Relaxed structures from a DFT study of C on As's site at the As core of the 30° Shockley partial in AlAs (F-43m)

They can include metastable forms and reference structures, such as a clean host or a free molecule. Learned potentials proposed many of the starting structures, and made any amorphous part.

The defect in the dipole's cell (Al288As287C, net moment 1 μB), relaxed in r2SCAN:
576
Lattice="21.4726 -19.6914 0.9582 20.3661 19.6914 -0.876 0 0 16.0645" pbc="T T T"
As 12.515 9.413 -0.376
Al 14.851 10.221 -0.255
Al 28.781 10.269 -0.315
As 17.193 6.098 -0.204
As 24.185 6.136 -0.173
Al 19.516 6.928 -0.172
Al 26.494 6.961 -0.231
As 19.505 9.393 -0.187
As 26.476 9.419 -0.235
Al 21.826 10.216 -0.182
As 14.879 12.689 -0.233
Al 17.213 13.505 -0.157
Al 24.152 13.499 -0.179
As 21.937 2.855 -0.089
Al 17.226 3.624 -0.135
Al 24.244 3.678 -0.116
As 21.836 12.678 -0.149
As 17.28 15.969 -0.071
As 24.181 15.959 -0.103
Al 22.047 0.398 0.033
Al 19.617 16.805 -0.046
C 12.962 -0.451 0.136
Al 14.814 0.254 0.052
Al 26.907 -2.87 0.228
Al 13.011 -2.465 0.252
As 29.343 -6.961 0.386
As 31.688 -3.603 0.375
Al 10.778 -6.222 0.461
Al 31.67 -6.097 0.477
As 10.875 -3.807 0.463
As 8.433 -6.977 0.59
Al 6.12 -2.899 0.707
Al 34.047 -2.855 0.812
As 6.192 -0.427 0.843
Al 3.947 0.44 0.954
As 41.286 -0.421 1.06
Al 38.991 0.418 1.118
As 34.258 -0.395 1.194
As 4.251 2.885 1.203
Al 6.618 3.676 1.267
As 6.663 6.139 1.375
Al 34.577 3.776 1.464
As 34.589 6.218 1.505
As 11.466 2.721 1.637
Al 9.015 6.911 1.555
Al 11.349 10.251 1.611
Al 11.985 0.247 1.729
As 32.258 3.047 1.66
As 13.704 6.125 1.708
Al 29.949 7.025 1.654
As 29.941 9.467 1.674
As 9.669 -0.61 1.753
Al 13.749 3.659 1.767
Al 27.703 3.698 1.828
As 20.698 6.127 1.843
As 27.659 6.154 1.772
Al 16.031 6.939 1.788
Al 23.013 6.946 1.832
As 16.021 9.405 1.765
As 22.991 9.404 1.821
Al 18.348 10.221 1.818
Al 25.306 10.223 1.78
As 25.305 12.678 1.811
As 18.438 2.853 1.891
As 25.41 2.86 1.898
Al 20.753 3.668 1.904
As 18.367 12.685 1.852
Al 20.691 13.507 1.869
Al 23.07 16.803 1.931
As 16.214 -0.412 2.039
As 23.245 -0.422 2.042
As 30.118 -0.423 1.998
Al 18.528 0.399 2.026
Al 25.547 0.404 2.011
As 20.747 15.969 1.954
Al 32.262 0.676 2.105
As 18.768 -16.81 2.199
Al 21.088 -15.982 2.164
As 21.148 -13.522 2.244
As 21.073 -3.689 2.181
As 14.089 -3.619 2.225
Al 16.402 -2.853 2.213
Al 23.388 -2.877 2.186
Al 16.535 -12.668 2.301
Al 23.474 -12.707 2.254
As 16.529 -10.216 2.327
As 23.494 -10.245 2.283
Al 18.846 -9.408 2.283
Al 25.823 -9.435 2.328
As 18.818 -6.955 2.265
As 25.814 -6.971 2.3
Al 14.16 -6.082 2.318
Al 21.135 -6.144 2.251
As 28.104 -3.689 2.279
Al 30.433 -2.859 2.328
Al 28.144 -6.156 2.371
Al 9.586 -3.005 2.372
As 30.5 -10.294 2.472
Al 11.894 -9.422 2.458
As 11.881 -6.977 2.49
As 32.84 -6.955 2.516
Al 7.248 -6.195 2.607
Al 35.186 -6.173 2.724
As 7.27 -3.75 2.665
Al 7.559 0.406 2.728
As 35.243 -3.705 2.807
Al 37.601 -2.893 2.902
As 2.857 -0.423 2.966
Al 0.566 0.421 3.026
As 37.823 -0.432 3.105
Al 35.545 0.408 3.181
As 7.836 2.817 3.263
As 35.683 2.877 3.434
Al 33.434 7.017 3.534
Al 10.227 3.526 3.579
As 10.197 6.03 3.582
As 12.514 9.405 3.642
Al 31.104 3.848 3.676
As 31.102 6.272 3.661
Al 12.513 6.922 3.693
Al 28.777 10.256 3.698
As 14.937 2.846 3.827
As 28.863 2.879 3.835
As 17.208 6.128 3.813
As 24.184 6.135 3.839
Al 19.531 6.944 3.846
Al 26.491 6.966 3.784
As 19.515 9.406 3.828
As 26.47 9.42 3.78
Al 14.847 10.223 3.761
Al 21.835 10.226 3.834
As 14.87 12.695 3.787
Al 24.169 13.511 3.835
As 21.934 2.855 3.921
Al 17.26 3.666 3.883
Al 24.238 3.678 3.897
As 21.85 12.688 3.866
Al 17.205 13.505 3.861
As 24.227 15.976 3.91
As 19.753 -0.417 4.032
Al 22.057 0.399 4.029
Al 28.954 0.414 3.997
As 17.262 15.969 3.954
Al 19.597 16.803 3.973
As 12.737 -0.426 4.091
As 26.676 -0.428 4.056
Al 15.07 0.387 4.062
As 22.231 -16.809 4.167
Al 17.625 -15.976 4.223
Al 24.567 -15.986 4.177
As 17.595 -3.689 4.206
As 24.572 -3.698 4.217
Al 19.897 -2.869 4.176
As 17.671 -13.514 4.295
As 24.632 -13.525 4.265
Al 19.991 -12.696 4.26
Al 26.97 -12.718 4.33
As 20.001 -10.237 4.289
As 26.998 -10.25 4.349
Al 15.368 -9.392 4.339
Al 22.324 -9.424 4.287
As 22.305 -6.965 4.268
As 15.335 -6.935 4.314
Al 24.629 -6.157 4.294
Al 17.652 -6.14 4.273
Al 12.977 -2.861 4.274
Al 26.893 -2.879 4.254
As 13.067 -10.237 4.434
As 29.343 -6.961 4.404
As 31.701 -3.612 4.397
Al 29.336 -9.443 4.455
Al 10.692 -6.126 4.485
Al 31.674 -6.108 4.495
As 10.656 -3.644 4.491
As 8.398 -6.986 4.605
Al 6.189 -2.896 4.716
Al 34.072 -2.878 4.812
As 6.456 -0.431 4.806
Al 4.115 0.41 4.937
As 41.217 -0.422 5.086
Al 32.23 0.677 5.086
As 34.375 -0.433 5.184
Al 38.925 0.422 5.156
As 4.279 2.867 5.211
Al 6.633 3.665 5.269
As 6.672 6.131 5.378
Al 34.583 3.773 5.465
As 34.589 6.215 5.524
As 32.272 3.028 5.643
Al 9.022 6.903 5.557
Al 11.35 10.25 5.627
As 11.406 2.777 5.709
As 13.696 6.113 5.731
Al 29.94 7.027 5.689
As 29.934 9.466 5.695
Al 13.748 3.643 5.808
Al 27.688 3.701 5.833
As 27.65 6.156 5.787
Al 16.029 6.939 5.807
Al 23.019 6.946 5.85
As 16.019 9.404 5.78
As 22.99 9.403 5.839
Al 18.348 10.221 5.833
Al 25.304 10.217 5.8
As 25.296 12.67 5.834
As 18.457 2.859 5.907
As 25.396 2.859 5.912
Al 20.769 3.674 5.922
As 20.705 6.131 5.86
As 18.368 12.685 5.865
Al 20.693 13.508 5.881
Al 23.074 16.809 5.932
As 30.225 -0.386 5.987
Al 18.608 0.405 6.037
Al 25.505 0.403 6.044
As 20.751 15.97 5.959
As 16.316 -0.421 6.053
As 23.211 -0.426 6.063
As 18.751 -16.808 6.221
Al 21.076 -15.98 6.184
As 21.067 -3.69 6.2
Al 16.434 -2.874 6.207
Al 23.381 -2.879 6.205
Al 11.677 0.37 6.218
As 21.141 -13.52 6.262
Al 16.533 -12.667 6.316
Al 23.468 -12.701 6.272
As 16.524 -10.213 6.342
As 23.492 -10.24 6.3
Al 18.843 -9.412 6.302
Al 25.823 -9.431 6.347
As 18.814 -6.957 6.286
As 25.817 -6.966 6.317
Al 14.184 -6.156 6.343
Al 21.13 -6.146 6.269
As 14.136 -3.705 6.275
As 28.115 -3.678 6.295
Al 30.446 -2.833 6.338
Al 11.892 -9.442 6.445
As 11.882 -7.001 6.438
Al 28.149 -6.149 6.39
As 30.504 -10.302 6.482
As 32.839 -6.957 6.537
Al 7.238 -6.214 6.638
Al 9.547 -3.011 6.623
Al 35.179 -6.161 6.747
As 7.238 -3.77 6.72
As 35.224 -3.688 6.845
Al 37.581 -2.879 6.927
As 2.878 -0.415 6.913
Al 0.581 0.421 6.994
Al 7.383 0.43 6.957
As 37.74 -0.413 7.147
As 9.557 -0.607 7.248
Al 35.441 0.454 7.276
As 7.791 2.851 7.306
As 35.658 2.905 7.465
Al 10.181 3.587 7.648
As 10.181 6.07 7.615
Al 33.424 7.018 7.554
Al 31.099 3.77 7.684
As 31.109 6.216 7.667
Al 12.513 6.93 7.715
As 12.515 9.41 7.66
Al 28.767 10.241 7.719
As 28.839 2.888 7.839
As 17.215 6.139 7.83
Al 26.489 6.952 7.808
As 19.513 9.408 7.846
As 26.463 9.406 7.799
Al 14.85 10.226 7.777
As 14.876 12.695 7.798
As 14.966 2.855 7.85
As 21.937 2.854 7.945
Al 17.282 3.681 7.899
Al 24.243 3.676 7.923
As 24.181 6.132 7.861
Al 19.537 6.949 7.862
Al 21.833 10.223 7.851
As 21.836 12.682 7.884
Al 17.211 13.509 7.874
Al 24.151 13.5 7.854
As 24.176 15.958 7.929
As 26.702 -0.418 8.045
Al 28.992 0.443 7.958
As 17.276 15.973 7.959
Al 19.612 16.808 7.984
As 19.751 -0.416 8.082
Al 15.233 0.41 8.074
Al 22.055 0.397 8.067
As 22.237 -16.811 8.174
Al 17.61 -15.972 8.246
Al 24.574 -15.988 8.182
As 17.587 -3.688 8.231
As 24.574 -3.693 8.232
Al 19.894 -2.87 8.199
As 12.985 -0.456 8.159
As 17.665 -13.509 8.315
As 24.636 -13.528 8.272
Al 19.986 -12.696 8.278
Al 26.977 -12.729 8.341
As 20 -10.237 8.307
Al 22.322 -9.423 8.305
As 22.304 -6.964 8.284
Al 24.628 -6.153 8.31
Al 17.647 -6.143 8.295
Al 13.019 -2.917 8.306
Al 26.895 -2.87 8.266
As 26.999 -10.259 8.363
Al 15.362 -9.41 8.366
As 15.333 -6.958 8.358
As 29.343 -6.97 8.42
As 31.69 -3.608 8.415
As 13.046 -10.223 8.455
Al 29.338 -9.454 8.471
Al 10.747 -6.302 8.494
Al 31.669 -6.1 8.512
As 10.781 -3.894 8.498
As 8.403 -7.012 8.623
Al 6.111 -2.902 8.74
Al 34.046 -2.822 8.853
As 6.16 -0.43 8.881
Al 3.922 0.441 8.986
As 41.269 -0.418 9.084
Al 38.967 0.418 9.143
As 34.2 -0.371 9.236
As 4.248 2.884 9.239
Al 6.616 3.675 9.312
As 6.662 6.137 9.41
Al 34.541 3.765 9.506
As 34.583 6.211 9.542
Al 9.015 6.904 9.601
Al 11.349 10.252 9.646
As 11.45 2.803 9.717
As 32.235 3.023 9.67
As 13.707 6.13 9.747
Al 29.949 7.013 9.694
As 29.938 9.456 9.708
As 9.611 -0.617 9.787
Al 13.771 3.666 9.832
As 27.659 6.146 9.808
Al 16.036 6.949 9.825
As 16.021 9.413 9.797
Al 25.306 10.221 9.817
As 25.301 12.676 9.846
As 18.453 2.859 9.931
As 25.411 2.856 9.935
Al 20.766 3.674 9.943
Al 27.709 3.688 9.875
As 20.704 6.131 9.879
Al 23.019 6.947 9.87
As 22.992 9.405 9.856
Al 18.349 10.227 9.852
As 18.365 12.69 9.884
Al 20.69 13.51 9.902
As 30.075 -0.432 9.971
As 20.743 15.972 9.985
Al 23.067 16.805 9.965
As 16.301 -0.415 10.139
As 23.235 -0.423 10.087
Al 11.802 0.392 10.136
Al 18.599 0.405 10.095
Al 25.54 0.4 10.056
As 18.757 -16.811 10.23
Al 21.079 -15.984 10.195
As 21.071 -3.688 10.219
Al 16.435 -2.869 10.242
Al 23.386 -2.877 10.222
As 21.144 -13.524 10.275
Al 16.525 -12.668 10.34
Al 23.471 -12.709 10.286
As 23.49 -10.247 10.314
Al 18.841 -9.411 10.319
As 18.814 -6.957 10.304
As 25.809 -6.975 10.331
Al 21.131 -6.145 10.286
As 14.138 -3.7 10.336
As 28.093 -3.698 10.31
Al 30.412 -2.841 10.348
Al 32.207 0.671 10.33
As 16.522 -10.213 10.37
Al 25.82 -9.438 10.359
Al 14.179 -6.152 10.383
Al 28.138 -6.16 10.402
Al 9.575 -3.015 10.431
As 30.502 -10.3 10.508
Al 11.892 -9.439 10.496
As 11.879 -6.996 10.527
As 32.84 -6.954 10.55
Al 7.244 -6.204 10.645
As 7.26 -3.755 10.699
Al 35.184 -6.164 10.757
As 35.241 -3.698 10.839
Al 7.514 0.408 10.771
Al 37.597 -2.885 10.934
As 2.847 -0.422 11.003
As 37.818 -0.427 11.135
Al 0.555 0.421 11.055
Al 35.521 0.383 11.226
As 7.84 2.815 11.305
As 35.666 2.864 11.467
As 10.193 6.032 11.642
Al 33.431 7.016 11.572
Al 10.233 3.528 11.701
Al 31.138 3.833 11.713
As 31.103 6.264 11.698
Al 12.512 6.922 11.736
As 12.513 9.405 11.677
Al 28.78 10.251 11.733
As 17.208 6.128 11.847
Al 26.496 6.961 11.821
As 26.471 9.416 11.815
Al 14.847 10.224 11.796
As 14.87 12.695 11.818
As 14.938 2.843 11.879
As 28.887 2.861 11.867
Al 17.26 3.666 11.92
Al 24.245 3.675 11.937
As 24.188 6.133 11.877
Al 19.53 6.944 11.879
As 19.514 9.407 11.861
Al 21.835 10.226 11.867
As 21.849 12.689 11.899
Al 17.204 13.507 11.895
Al 24.168 13.512 11.871
As 24.226 15.976 11.943
Al 28.984 0.385 12.018
As 21.939 2.854 11.962
As 17.262 15.971 11.985
Al 19.596 16.804 12.006
As 19.759 -0.415 12.119
As 26.686 -0.426 12.092
Al 15.08 0.385 12.129
Al 22.065 0.399 12.089
As 22.226 -16.81 12.196
Al 24.562 -15.985 12.21
Al 19.9 -2.868 12.219
Al 17.604 -15.982 12.254
As 17.668 -13.518 12.328
As 24.631 -13.525 12.297
Al 19.987 -12.699 12.292
As 19.999 -10.239 12.323
Al 22.322 -9.426 12.32
As 22.303 -6.967 12.301
Al 24.628 -6.158 12.326
Al 17.652 -6.137 12.315
As 17.598 -3.686 12.253
As 24.57 -3.699 12.251
Al 12.978 -2.866 12.341
Al 26.89 -2.876 12.286
As 12.752 -0.425 12.306
Al 26.968 -12.716 12.365
As 26.998 -10.248 12.381
Al 15.367 -9.389 12.393
As 29.346 -6.957 12.434
As 15.335 -6.932 12.398
As 31.705 -3.592 12.418
As 13.068 -10.237 12.475
Al 29.336 -9.438 12.487
Al 10.691 -6.128 12.519
Al 31.674 -6.088 12.523
As 10.655 -3.646 12.534
As 8.399 -6.99 12.64
Al 6.187 -2.896 12.754
Al 34.084 -2.856 12.852
As 6.452 -0.433 12.855
Al 32.281 0.669 12.929
Al 4.112 0.411 12.974
As 41.221 -0.422 13.121
Al 38.93 0.419 13.183
As 4.276 2.869 13.243
As 34.423 -0.441 13.269
Al 6.632 3.666 13.307
As 6.67 6.134 13.411
Al 34.571 3.771 13.498
As 34.595 6.215 13.558
Al 9.017 6.917 13.601
As 32.286 3 13.689
Al 29.949 7.026 13.723
As 29.94 9.468 13.731
Al 11.348 10.257 13.659
As 11.438 2.655 13.791
As 13.693 6.102 13.765
As 27.66 6.151 13.822
Al 16.021 6.928 13.842
As 16.018 9.397 13.812
Al 25.305 10.218 13.833
As 18.445 2.853 13.944
As 25.413 2.858 13.949
Al 13.719 3.627 13.867
Al 27.71 3.692 13.857
As 20.7 6.126 13.893
Al 23.015 6.944 13.883
As 22.99 9.402 13.871
Al 18.345 10.217 13.867
As 18.368 12.682 13.897
As 25.299 12.672 13.867
Al 20.692 13.507 13.914
As 30.284 -0.363 14.017
Al 20.759 3.668 13.957
As 20.752 15.97 13.992
Al 23.075 16.809 13.966
As 23.233 -0.424 14.113
Al 18.544 0.399 14.104
Al 25.533 0.401 14.085
As 18.749 -16.81 14.247
Al 21.072 -15.981 14.214
As 21.071 -3.689 14.24
Al 16.41 -2.852 14.237
Al 23.385 -2.878 14.241
As 16.233 -0.407 14.163
As 21.142 -13.521 14.292
Al 23.468 -12.7 14.304
As 23.493 -10.239 14.331
Al 18.846 -9.408 14.337
As 18.817 -6.954 14.324
As 25.82 -6.964 14.348
Al 21.134 -6.145 14.304
As 28.122 -3.674 14.321
Al 16.535 -12.668 14.351
As 16.53 -10.214 14.385
Al 25.824 -9.429 14.378
Al 14.164 -6.087 14.411
Al 28.151 -6.143 14.417
As 14.101 -3.624 14.38
Al 30.447 -2.801 14.353
As 30.501 -10.29 14.517
Al 11.894 -9.427 14.481
As 11.883 -6.984 14.476
As 32.838 -6.949 14.564
Al 11.906 0.229 14.627
Al 7.243 -6.209 14.673
Al 9.554 -3.001 14.682
Al 35.182 -6.167 14.781
As 7.245 -3.768 14.752
As 35.233 -3.7 14.876
Al 37.587 -2.881 14.962
As 2.885 -0.415 14.952
Al 0.587 0.421 15.029
Al 7.428 0.44 14.987
As 37.781 -0.419 15.194
As 9.6 -0.603 15.306
Al 35.494 0.452 15.29
As 7.809 2.863 15.333
As 35.673 2.905 15.492
As 10.184 6.068 15.642
Al 33.429 7.025 15.58
Al 10.219 3.579 15.668
Al 31.121 3.766 15.696
As 31.118 6.214 15.707
Al 12.511 6.932 15.743
As 14.914 2.763 15.88
As 28.858 2.89 15.878
Al 29.047 0.446 15.975
As 19.74 -0.417 16.115
As 26.749 -0.414 16.091
As 22.237 -16.81 16.204
Al 24.573 -15.988 16.214
Al 19.881 -2.871 16.231
Al 17.621 -15.973 16.277
As 17.674 -13.512 16.346
As 24.635 -13.527 16.304
Al 19.992 -12.695 16.31
As 20.006 -10.236 16.338
Al 22.327 -9.422 16.337
As 22.311 -6.963 16.317
Al 24.635 -6.151 16.341
Al 17.644 -6.126 16.327
As 17.572 -3.675 16.264
As 24.584 -3.691 16.265
Al 26.975 -12.726 16.373
As 26.999 -10.256 16.395
Al 15.361 -9.395 16.398
As 15.331 -6.94 16.392
As 13.049 -10.215 16.487
Al 29.336 -9.444 16.503
